Calculated properties

Compound; Symmetry; Functional; Remark; Result
Al2 Au2 Ba1; I4/mmm; DFT (r2SCAN); -; "hyperbolic spectral bandwidth Δ(ħω) 0.00 eV; average interband contribution to Im(ε) in the 800–2500 nm range 17"
O5 Pb1 U1 Zn1; C2/c; DFT (r2SCAN); -; "shortest Zn–O distance 1.95 Å; shortest U–O distance 1.99 Å; shortest Pb–O distance 2.39 Å"
Al3 B8 Ga3 O24 Y2; P1; DFT (r2SCAN); -; m_e* 2.10 m0
As4 Hf1 Ni1 Pd3 Zr2; Pm; DFT (r2SCAN); -; ρλ along the worst axis 237 ×10⁻¹⁶ Ω m²
Ba1 Ge1 O4 Sr1; P2_1/m; hybrid DFT (HSE06); -; computed band-gap energy 5.49 eV
As2 Hf1 Mn1 O8; I-4m2; r2SCAN+U; -; "density of states effective mass for electrons 0.44 m0; N_C (300 K) 7.2e+18 per cm³; energy difference from the first conduction band to the next with the same spin 0.93 eV; effective hole mass 7.7 m0; m_dh* 7.3 m0; effective density of states in the valence band at 300 K 5e+20 per cm³"
Cu1 Ga5 Ti6; Cmmm; DFT (r2SCAN); -; "plasma energy ħω_p 3.55 eV; root-mean-square Fermi velocity 3.47 ×10⁵ m/s; bulk resistivity × electron mean free path 14.5 ×10⁻¹⁶ Ω m²; minimum plasma frequency 2.92 eV; largest principal plasma frequency 4.00 eV; ρ × λ (best axis) 11.8 ×10⁻¹⁶ Ω m²"
ZnAl2Te4; I-4; r2SCAN+rVV10; -; "valence-band hole effective mass within the ab plane 0.64 m0; c-axis hole mass m_h,c 0.67 m0"
Ag3 Mg4 Zn1; R-3m; DFT (r2SCAN); -; "shortest Mg–Ag distance 2.85 Å; shortest Mg–Zn distance 2.85 Å"
Cu1 P4 Si3; Fmm2; DFT (r2SCAN); metallic, and in good metals electrons carry most of the heat; "K/G 2.08; speed of longitudinal sound waves 7.19 km/s; shear wave velocity 3.89 km/s; Debye-averaged speed of sound 4.35 km/s; Θ_D 495 K; minimum phonon thermal conductivity 1.2 W/m·K"
RbGa2I8; C2/m; r2SCAN+rVV10; -; "average Bader volume per Rb atom 31.3 Å³; average Bader volume per Ga atom 15.4 Å³; average Bader volume per I atom 52.0 Å³"
Pd1 Y2; Pnma; DFT (r2SCAN); -; shortest Y–Pd distance 2.79 Å